At the B2GP-PLYP-D3(BJ)//ωB97X-D3(BJ) level, gaseous Ge(NH2)(dmamp) (name: amido(1-dimethylamino-2-methyl-2-propoxo)germanium) (remark: not checked against measurements; the ion is at best metastable; a dipole-bound anion wouldn't show in this basis) shows an adiabatic electron affinity (the anion is rearranged) of -0.41 eV.
According to LC-ωPBE-D3(BJ)/SMD//B3LYP-D4, the reaction of HF with Ge(OH)3–OGe(OH)3 (model compound for GeO2) that cleaves the Ge–O linkage in aqueous solution (4 additional explicit water molecules, 1 M etchant, associative mechanism) (remark: this method missed its lab check) has a Gibbs energy of the reactant complex relative to the separated reactants (25 °C) of 18.3 kJ/mol, a Gibbs energy of the first transition state relative to the separated reactants (Ge-F forms, 25 °C) of 33.8 kJ/mol, a Gibbs energy of the intermediate relative to the separated reactants (adduct, 25 °C) of 16.3 kJ/mol, a Gibbs energy of the second transition state relative to the separated reactants (Ge-O breaks and H transfer, 25 °C) of 40.7 kJ/mol and a Gibbs energy of the product complex relative to the separated reactants (25 °C) of 14.5 kJ/mol.
According to r²SCAN ΔSCF on r²SCAN+rVV10 geometries, an F atom (bonded to S, and to Zr of the surface) of intact adsorbed SF6 on bare monoclinic ZrO2(-111) (coverage 0.75 per nm²) (remark: its lab check passed, but had no case like this; less sure, as electrons probably drifted into a level that the hole pulls down) has a core-level F 1s binding energy (from the vacuum level of the adsorbate-free surface, calibrated to one measured line) of 694.07 eV.
According to DFT-r2SCAN, Sr/Si co-substituted wurtzite GaN with cation-site fractions of 25% Sr and 25% Si (fully relaxed, single Ga24Sr12Si12N48 SQS) (remark: not checked against measurements) has a longitudinal sound speed along c at open circuit of 6.71 km/s.
According to PBE0-D3(BJ) on r²SCAN+rVV10 geometries, the reaction Ga-O + HBr → Ga-Br + H-O of one molecule with one Ga-O bond in amorphous InGaZnO4 (at one 1.89 Å bond picked as typical, with the attacked Ga bonded to 5 O, and the leaving O to 2 Ga, 1 Zn and 1 In at angles of 97°, 99° and 136° to the bond) (remark: a learned potential made the glass; the molecule falls apart with no barrier; the attacked bond doesn't fully break) has a calculated gap of the cell at Γ (in the product) of 3.31 eV.
At the LC-ωPBE level, an O vacancy near the interface of SiO2 on the polar faces of 4H-SiC (3.1 Å into the amorphous SiO2 from interface 1, the Si face, (0001), of 4H-SiC against SiO2, total charge 0, reaction: Si-Si + a free H atom → Si• + H-Si, or a bridge of H) (remark: one path at one site in one model; the reactants have a lower arrangement; not checked against measurements) shows an energy of the initial state relative to the neutral site alone and a free H atom of 0.37 eV.
At the r²SCAN on HSE06 geometries level, Li_Al-Ti_Al in wurtzite aluminum nitride (space group P6_3mc, hexagonal) (charge +1, spin 1, about C1 symmetry, nucleus: Ti with 4 N at 1.84 to 1.94 Å, part of the defect, 5.0 Å from the atom with the most spin) (remark: not checked against measurements; the ground state is unsure; the sign means little, as η is near 1) shows a quadrupole coupling eQVzz/h of ⁴⁷Ti of 20.3 MHz.
At the RPBE level, a single Ti atom adsorbed at a close-packed step of Ta(110) (remark: functionals disagree on its spin) shows an energy at the step's foot relative to the terrace of -0.899 eV.